{"compound": "GST124", "space_group": "R-3m", "system": "+1% biaxial strain in the (0001) plane", "method": "GGA-PBEsol", "energy relative to the unstrained cell [meV/atom]": 1.256, "mean in-plane stress, positive in tension [GPa]": 0.601}
{"compound": "rhombohedral Sb", "space_group": "R-3m", "system": "+1.5% uniaxial strain along [11-20], other dimensions held", "method": "PET-MAD-S 1.6 (machine-learned potential)", "energy relative to the unstrained cell [meV/atom]": 1.784, "uniaxial stress, positive in tension [GPa]": 1.202}
{"compound": "HfWTi2O8", "space_group": "Cmmm", "system": "-2% uniaxial strain along [100]", "method": "GGA-PBEsol", "remark": "doubtful", "energy relative to the unstrained cell [meV/atom]": 6.591, "uniaxial stress, positive in tension [GPa]": -9.642}
{"compound": "ordered Hf0.75Zr0.25O2", "space_group": "I-42m", "system": "+1.2% biaxial strain in the (100) plane", "method": "PET-OMAD-S (machine-learned potential)", "energy relative to the unstrained cell [meV/atom]": 3.810, "mean in-plane stress, positive in tension [GPa]": 4.540}
{"compound": "SrCaNi5Zn5", "space_group": "Cmm2", "system": "-1.5% uniaxial strain along [100]", "method": "MACE-MPA-0 (machine-learned potential)", "energy relative to the unstrained cell [meV/atom]": 1.015, "uniaxial stress, positive in tension [GPa]": -1.370}
{"compound": "Ti3W3C5", "space_group": "Cm", "system": "+0.8% biaxial strain in the (001) plane", "method": "PET-OMat-S (machine-learned potential)", "energy relative to the unstrained cell [meV/atom]": 1.884, "mean in-plane stress, positive in tension [GPa]": 3.423}
{"compound": "Ag2BiPO6", "space_group": "R3", "system": "+2.4% uniaxial strain along [0001], other dimensions held", "method": "SevenNet-l3i5 (machine-learned potential)", "energy relative to the unstrained cell [meV/atom]": 1.765, "uniaxial stress, positive in tension [GPa]": 1.738}
{"compound": "InGa2Al2As5", "space_group": "Cm", "system": "+2% biaxial strain in the (001) plane", "method": "PET-OMAD-S (machine-learned potential)", "energy relative to the unstrained cell [meV/atom]": 6.227, "mean in-plane stress, positive in tension [GPa]": 2.056}
{"compound": "titanium trisulfide", "space_group": "P2_1/m", "system": "-1.5% biaxial strain in the (001) plane", "method": "GFN1-xTB (tight binding)", "remark": "doubtful", "energy relative to the unstrained cell [meV/atom]": 3.697, "mean in-plane stress, positive in tension [GPa]": -2.478}
{"compound": "BaSrZr2O6", "space_group": "P4/mmm", "system": "+1.5% biaxial strain in the (001) plane, other dimensions held", "method": "PET-OMAD-S+D3(BJ) (machine-learned potential)", "energy relative to the unstrained cell [meV/atom]": 7.715, "mean in-plane stress, positive in tension [GPa]": 5.623}
{"compound": "4H-zinc sulfide", "system": "-2.25% biaxial strain in the (0001) plane, other dimensions held", "method": "Stillinger-Weber (force field)", "energy relative to the unstrained cell [meV/atom]": 14.36, "mean in-plane stress, positive in tension [GPa]": -6.182}
{"compound": "WCr3N4", "space_group": "P-6m2", "system": "-1.6% biaxial strain in the (11-20) plane", "method": "SevenNet-0 (machine-learned potential)", "energy relative to the unstrained cell [meV/atom]": 6.312, "mean in-plane stress, positive in tension [GPa]": -6.642}
{"compound": "6H-silicon carbide", "system": "+3% uniaxial strain along [0001]", "method": "PET-OMat-S (machine-learned potential)", "energy relative to the unstrained cell [meV/atom]": 14.33, "uniaxial stress, positive in tension [GPa]": 14.39}
{"compound": "ordered GaP0.4As0.6", "space_group": "R3m", "system": "+2.25% uniaxial strain along [11-20]", "method": "PET-OMAD-S+D3(BJ) (machine-learned potential)", "energy relative to the unstrained cell [meV/atom]": 3.291, "uniaxial stress, positive in tension [GPa]": 2.248}
{"compound": "wurtzite aluminum antimonide", "system": "+1% biaxial strain in the (0001) plane", "method": "GGA-PBE", "energy relative to the unstrained cell [meV/atom]": 2.046, "mean in-plane stress, positive in tension [GPa]": 1.097}
{"compound": "Ga3AlAs4", "space_group": "Cm", "system": "+4.5% uniaxial strain along [001], other dimensions held", "method": "PET-OMat-S (machine-learned potential)", "energy relative to the unstrained cell [meV/atom]": 15.53, "uniaxial stress, positive in tension [GPa]": 4.514}